HNEtMe adsorbed on bare TiN(100), coverage 0.86 per nm², intact; r2SCAN+rVV10; surface deformation energy 0.09 eV; E_def(adsorbate) 0.09 eV; interaction energy of the deformed adsorbate and surface -1.35 eV; adsorption energy contribution from nonlocal vdW correlation -0.41 eV
CF2 adsorbed on the α-cristobalite SiO2 (101) surface with 2.4 OSiMe3 nm⁻² and 2.4 OH nm⁻², 0.61 intact molecules per nm²; r2SCAN+rVV10 (remark: one of several forms of this termination; at best metastable, as a reacted form is lower in r2SCAN+rVV10); surface deformation energy 0.10 eV; E_def(adsorbate) 0.01 eV; interaction energy of the deformed adsorbate and surface -0.53 eV; adsorption energy contribution from nonlocal vdW correlation -0.19 eV; ΔZPE of adsorption 0.04 eV; highest harmonic wavenumber of the adsorbate 1253 cm-1
NH3 adsorbed on bare zinc-blende ZnS(110), 0.82 intact molecules per nm²; r2SCAN+rVV10; surface deformation energy 0.25 eV; E_def(adsorbate) 0.00 eV; interaction energy of the deformed adsorbate and surface -1.55 eV; adsorption energy contribution from nonlocal vdW correlation -0.13 eV; ΔZPE of adsorption 0.12 eV; highest harmonic wavenumber of the adsorbate 3558 cm-1
TiCl4 adsorbed on bare wurtzite ZnO(10-10), coverage 0.75 per nm², intact; r2SCAN+rVV10 (remark: at best metastable, as a reacted form is lower in r2SCAN+rVV10); surface deformation energy 3.37 eV; E_def(adsorbate) 4.77 eV; interaction energy of the deformed adsorbate and surface -11.47 eV; adsorption energy contribution from nonlocal vdW correlation -0.59 eV; ΔZPE of adsorption 0.04 eV; highest harmonic wavenumber of the adsorbate 637 cm-1
Si2H6 adsorbed on the hydroxylated (110) surface of rutile SnO2 carrying 4.7 terminal and 4.7 bridging OH per nm², 0.78 intact molecules per nm²; r2SCAN+rVV10 (remark: at best metastable, as a reacted form is lower in r2SCAN+rVV10); surface deformation energy 0.00 eV; E_def(adsorbate) 0.00 eV; interaction energy of the deformed adsorbate and surface -0.39 eV; adsorption energy contribution from nonlocal vdW correlation -0.26 eV
SiH3(NMe2) adsorbed on Si0.5Ge0.5(100)-(2×1), with one H on each dimer atom, 0.82 intact molecules per nm²; r2SCAN+rVV10 (remark: one random arrangement of the alloy); surface deformation energy 0.00 eV; E_def(adsorbate) 0.01 eV; interaction energy of the deformed adsorbate and surface -0.37 eV; adsorption energy contribution from nonlocal vdW correlation -0.25 eV
MoO2Cl2 adsorbed on hydroxylated bixbyite In2O3(111), with 3.4 bridging OH per nm², coverage 0.56 per nm², intact; r2SCAN+rVV10 (remark: a bond of the surface opens); surface deformation energy 4.11 eV; E_def(adsorbate) 2.50 eV; interaction energy of the deformed adsorbate and surface -9.42 eV; adsorption energy contribution from nonlocal vdW correlation -0.51 eV; ΔZPE of adsorption 0.03 eV; highest harmonic wavenumber of the adsorbate 1003 cm-1
NH2 adsorbate on non-crystalline InGaZnO4 with an areal density of 6.9 OH groups per nm², 0.86 intact molecules per nm²; r2SCAN+rVV10 (remark: one small patch, and a learned potential made the glass; the surface is metastable, as it has a lower form; a bond of the surface opens); surface deformation energy 0.85 eV; E_def(adsorbate) 0.05 eV; interaction energy of the deformed adsorbate and surface -1.89 eV; adsorption energy contribution from nonlocal vdW correlation -0.11 eV; ΔZPE of adsorption 0.14 eV; highest harmonic wavenumber of the adsorbate 3513 cm-1
adsorbed OH on bare Pt(111), 0.94 intact molecules per nm²; r2SCAN+rVV10 (remark: the program warned about an electronic state); surface deformation energy 0.24 eV; E_def(adsorbate) 0.00 eV; interaction energy of the deformed adsorbate and surface -2.57 eV; adsorption energy contribution from nonlocal vdW correlation -0.14 eV; ΔZPE of adsorption 0.14 eV; highest harmonic wavenumber of the adsorbate 3685 cm-1
2,2,6,6-tetramethyl-3,5-heptanedione (enol) adsorbed on 4H-SiC(0001), with one OH on each top Si atom, 0.56 intact molecules per nm²; r2SCAN+rVV10 (remark: an idealized termination); surface deformation energy 0.07 eV; E_def(adsorbate) 0.07 eV; interaction energy of the deformed adsorbate and surface -0.91 eV; adsorption energy contribution from nonlocal vdW correlation -0.56 eV
B(OEt)3 adsorbed on bare Cu(111), 0.67 intact molecules per nm²; r2SCAN+rVV10; surface deformation energy 0.00 eV; E_def(adsorbate) 0.06 eV; interaction energy of the deformed adsorbate and surface -1.16 eV; adsorption energy contribution from nonlocal vdW correlation -0.70 eV
MeOH adsorbed on bare Ru(0001), coverage 0.99 per nm², intact; r2SCAN+rVV10; surface deformation energy 0.03 eV; E_def(adsorbate) 0.02 eV; interaction energy of the deformed adsorbate and surface -0.96 eV; adsorption energy contribution from nonlocal vdW correlation -0.25 eV; ΔZPE of adsorption 0.05 eV; highest harmonic wavenumber of the adsorbate 3676 cm-1